Simulation summary

gaseous Zr(NH2)2, name: diamidozirconium by binary-encounter-Bethe (BEB) theory on G0W0 levels//ωB97X-D3(BJ) (remark: not checked against measurements; a ground state's spin is unsure; spin-contaminated) → total electron-impact ionization cross section at the peak 12.6 Å², electron energy at which the ionization cross section peaks 62 eV
gaseous CF3OCF=CF2, name: perfluoro(methyl vinyl ether) by binary-encounter-Bethe (BEB) theory on G0W0 levels//ωB97X-D3(BJ) (remark: this method missed its lab check) → total electron-impact ionization cross section at the peak 12.7 Å²
gaseous SiH3(NMe2), name: (dimethylamino)silane by binary-encounter-Bethe (BEB) theory on G0W0 levels//ωB97X-D3(BJ) (remark: this method missed its lab check) → total electron-impact ionization cross section at the peak 12.9 Å²
gaseous [ZnF2]2, name: zinc difluoride dimer by binary-encounter-Bethe (BEB) theory on Hartree-Fock orbitals with an ωB97M-V threshold (remark: this method missed its lab check; its ionization threshold is unsure) → total electron-impact ionization cross section at the peak 9.01 Å²
gaseous WF(OH), name: fluoro(hydroxo)tungsten by binary-encounter-Bethe (BEB) theory on G0W0 levels//ωB97X-D3(BJ) (remark: not checked against measurements; a ground state's spin is unsure) → total electron-impact ionization cross section at the peak 9.18 Å², electron energy at which the ionization cross section peaks 76 eV
gaseous YCl3(NMe3), name: trichloro(trimethylamine)yttrium by binary-encounter-Bethe (BEB) theory on G0W0 levels//ωB97X-D3(BJ) (remark: not checked against measurements) → total electron-impact ionization cross section at the peak 25.6 Å², electron energy at which the ionization cross section peaks 71 eV
gaseous LaBr, name: lanthanum monobromide by binary-encounter-Bethe (BEB) theory on G0W0 levels//ωB97X-D3(BJ) (remark: not checked against measurements; a ground state's spin is unsure; spin-contaminated) → total electron-impact ionization cross section at the peak 13.0 Å², electron energy at which the ionization cross section peaks 47 eV
gaseous SbEt, name: ethylantimony by binary-encounter-Bethe (BEB) theory on G0W0 levels//ωB97X-D3(BJ) (remark: this method missed its lab check) → total electron-impact ionization cross section at the peak 11.5 Å²
gaseous AlH2(NiPr2), name: (diisopropylamido)dihydridoaluminium by binary-encounter-Bethe (BEB) theory on G0W0 levels//ωB97X-D3(BJ) (remark: this method missed its lab check) → total electron-impact ionization cross section at the peak 24.0 Å²
gaseous GaMe2(SMe), name: (methanethiolato)dimethylgallium by binary-encounter-Bethe (BEB) theory on G0W0 levels//ωB97X-D3(BJ) (remark: this method missed its lab check) → total electron-impact ionization cross section at the peak 17.0 Å²
gaseous GeH2(vinyl), name: dihydrido(vinyl)germanium by binary-encounter-Bethe (BEB) theory on Hartree-Fock orbitals with an ωB97M-V threshold (remark: this method missed its lab check) → total electron-impact ionization cross section at the peak 9.23 Å²
gaseous TeEtF, name: ethylfluorotellurium by binary-encounter-Bethe (BEB) theory on G0W0 levels//ωB97X-D3(BJ) (remark: this method missed its lab check) → total electron-impact ionization cross section at the peak 12.1 Å²